{"formula": "Ba2LaRuO6", "sg": "P-1", "case": "neutral Ba interstitial, 30-atom cell", "xc": "hybrid DFT (HSE06)", "remark": "not the ground state", "net spin moment of the cell [μB]": 7}
{"formula": "sodium tetrathiotantalate", "sg": "I-42m, No. 121", "case": "substitutional Ca impurity at the Na site (site 1 of 2), 1 of 15 replaced", "xc": "DFT (r2SCAN)", "net spin moment of the cell [μB]": 1, "largest spin moment on one atom [μB]": 0.126}
{"formula": "wurtz-stannite GaCd2AgS4", "case": "substitutional Pb impurity at the Ga site, 1 of 4 replaced", "xc": "PBEsol+D3(BJ)", "net spin moment of the cell [μB]": 0.925, "largest spin moment on one atom [μB]": 0.170}
{"formula": "TaFeSr2O6", "sg": "Fm-3m, No. 225", "case": "substitutional F impurity at the O site, 1 of 24 replaced", "xc": "DFT (r2SCAN)", "remark": "not the ground state", "net spin moment of the cell [μB]": 19}
{"formula": "CsKSiH6", "sg": "F-43m", "case": "In substituting for Si, 1 in 8", "xc": "DFT (LDA)", "remark": "doubtful: the moment doesn't fit the electron count, so bands are partly filled on this k-mesh", "net spin moment of the cell [μB]": 0.500, "largest spin moment on one atom [μB]": 0.082}
{"formula": "Mn2GaLiO6", "sg": "R3, No. 146", "case": "substitutional N impurity at the O site (site 1 of 2), 16.7% N-doped", "xc": "DFT (LDA)", "net spin moment of the cell [μB]": 5, "largest spin moment on one atom [μB]": 2.240}
{"formula": "AgBa8As5", "sg": "I-4, No. 82", "case": "substitutional Ge impurity at the As site (site 1 of 2), 10% Ge-doped", "xc": "B1WC", "net spin moment of the cell [μB]": 1}
{"formula": "Ga7Te10", "sg": "R32, No. 155", "case": "substitutional Au impurity at the Ga site (site 1 of 3), 1 of 14 replaced", "xc": "HSE06+SOC", "remark": "doubtful", "net spin moment of the cell [μB]": 0.000}
{"formula": "K2NiF4-type Ca2SiO4", "sg": "I4/mmm", "case": "Ru substituting for Si, 1 in 5", "xc": "AK13", "net spin moment of the cell [μB]": 2, "largest spin moment on one atom [μB]": 1.428}
{"formula": "InCuBrI3", "sg": "P1, No. 1", "case": "substitutional Te impurity at the I site (site 3 of 3), 1 of 15 replaced", "xc": "TASK", "net spin moment of the cell [μB]": 1, "largest spin moment on one atom [μB]": 0.323}
{"formula": "Te4O9", "sg": "R-3, No. 148", "case": "substitutional Sb impurity at the Te site (6-fold site), 1 of 8 replaced", "xc": "DFT (LDA)", "remark": "doubtful: the moment doesn't fit the electron count, so bands are partly filled on this k-mesh", "net spin moment of the cell [μB]": 0.540, "largest spin moment on one atom [μB]": 0.023}
{"formula": "InHg2RbTe4", "sg": "I222, No. 23", "case": "neutral Hg-on-In antisite, periodic cell with 32 atoms", "xc": "DFT-PBEsol", "remark": "doubtful", "net spin moment of the cell [μB]": 0.921}
{"formula": "Cr2FeKO8", "sg": "C2/m, No. 12", "case": "neutral Fe-on-Cr antisite, periodic cell with 36 atoms", "xc": "r2SCAN+rVV10", "remark": "not the ground state", "net spin moment of the cell [μB]": 17, "largest spin moment on one atom [μB]": 3.953}
{"formula": "Cr4MnMgSe8", "sg": "F-43m, No. 216", "case": "neutral interstitial Mg, periodic cell with 28 atoms", "xc": "SCAN", "net spin moment of the cell [μB]": 36, "largest spin moment on one atom [μB]": 4.314}
{"formula": "tetragonal lead titanium oxide", "case": "substitutional Fe impurity at the Pb site, 1 of 8 replaced", "xc": "DFT-PBEsol", "net spin moment of the cell [μB]": 4, "largest spin moment on one atom [μB]": 3.320}
{"formula": "InGaAlP3", "sg": "P1", "case": "neutral P interstitial, 24-atom cell", "xc": "MGGAC", "remark": "doubtful: the moment doesn't fit the electron count, so bands are partly filled on this k-mesh", "net spin moment of the cell [μB]": 0.778, "largest spin moment on one atom [μB]": 0.148}
{"formula": "IrRuMoO6", "sg": "P3m1, No. 156", "case": "neutral vacancy on the Ru sublattice, periodic cell with 36 atoms", "xc": "hybrid DFT (HSE06)", "net spin moment of the cell [μB]": 6.301, "largest spin moment on one atom [μB]": 1.736}
{"formula": "ordered Ga0.125Al0.875P", "sg": "P-42m, No. 111", "case": "neutral vacancy on the Al sublattice (site 2 of 4), periodic cell with 64 atoms", "xc": "DFT-PBEsol", "net spin moment of the cell [μB]": 2.992, "largest spin moment on one atom [μB]": 0.318}
{"formula": "potassium dichloroiodate(I)", "sg": "R-3m, No. 166", "case": "neutral interstitial I, periodic cell with 28 atoms", "xc": "DFT (r2SCAN)", "net spin moment of the cell [μB]": 1, "largest spin moment on one atom [μB]": 0.491}
{"formula": "Zn2HgCd3Te6", "sg": "P3m1, No. 156", "case": "neutral Hg-on-Te antisite (site 4 of 6), periodic cell with 36 atoms", "xc": "hybrid DFT (HSE06)", "remark": "doubtful: differences from other cells or methods may come from unequal k-meshes, smearings or other settings", "net spin moment of the cell [μB]": 1.998, "largest spin moment on one atom [μB]": 0.203}
{"formula": "Sn4Ni2Co", "sg": "R-3m, No. 166", "case": "substitutional Fe impurity at the Ni site, 1 of 8 replaced", "xc": "DFT (r2SCAN)", "remark": "doubtful", "net spin moment of the cell [μB]": 7.121}
{"formula": "PbCaBa", "sg": "Pnma, No. 62", "case": "substitutional In impurity at the Pb site, 1 of 8 replaced", "xc": "hybrid DFT (HSE06)", "net spin moment of the cell [μB]": 1, "largest spin moment on one atom [μB]": 0.187}
{"formula": "HgAg2GeTe4", "sg": "I-4, No. 82", "case": "substitutional Co impurity at the Ag site (site 1 of 2), 1 of 8 replaced", "xc": "DFT (r2SCAN)", "remark": "doubtful: the moment doesn't fit the electron count, so bands are partly filled on this k-mesh", "net spin moment of the cell [μB]": 2.37, "largest spin moment on one atom [μB]": 2.135}
{"formula": "BiScK2Te4", "sg": "P2/m, No. 10", "case": "substitutional Sn impurity at the Bi site, 1 of 4 replaced", "xc": "DFT (LDA)", "remark": "doubtful", "net spin moment of the cell [μB]": 0.398, "largest spin moment on one atom [μB]": 0.045}